- AcLaS4, (010) thin film, about 8 Å thick (on the ordered crystal's own axes), with Sc for the outermost Ac: DFT-PBEsol ionization potential 4.73 eV
- ZrI2, substitutional Cl on the I site (Cl_I) (site 1 of 2) in a sheet, 1 in 24: DFT-r2SCAN ionization potential 4.29 eV
- SrFe2ZrO6 [Pmn21], (010) surface, 11.0 Å film: DFT-HSE06 (remark: not the ground state; doubtful: the cells may be in different spin or electronic states, so their differences needn't come from the stated change) ionization potential 3.62 eV
- CdO [P63/mmc], (0001) surface, 7.1 Å film: r2SCAN+rVV10 ionization potential 5.49 eV
- Li2CaI4 [C2/m], (110) surface, 4.3 Å film: DFT-r2SCAN ionization potential 6.63 eV
- SrPb2Te3 [P-3m1], (11-20) surface, 6.9 Å film: DFT-r2SCAN ionization potential 4.33 eV
- NaP, (001) thin film, about 10 Å thick, with Li for the outermost Na: HSEsol ionization potential 4.01 eV
- BaSrCl4 [R-3m], (11-20) surface, 5.0 Å film: DFT-HSE06 ionization potential 7.51 eV
- HfTiSSe3, sheet: DFT-r2SCAN ionization potential 5.74 eV
- Li2HfCl6 [R-3], sheet, 2 layers: HISS ionization potential 9.69 eV
- TiSn4S5Se5, neutral S-on-Se antisite defect (S_Se) (site 5 of 5) in a sheet, 30-atom cell: DFT (LDA) (remark: doubtful) ionization potential 6.25 eV
- CsHSe [R3m], (11-20) surface, 16.8 Å film: WC ionization potential 4.38 eV
- AlOCl, nanosheet: DFT-PBEsol ionization potential 8.07 eV
- HgAsP [P3m1], (11-20) surface, 5.2 Å film: DFT-PBEsol ionization potential 4.71 eV
- Sn2Si5 [C2/m], (001) surface, 9.2 Å film, hydrogen-capped: DFT-HSE06 ionization potential 4.92 eV
- ordered Mg0.2Hg0.6Zn0.2Te [R3m], (11-20) surface, 9.1 Å film: MS-B86bl ionization potential 5.05 eV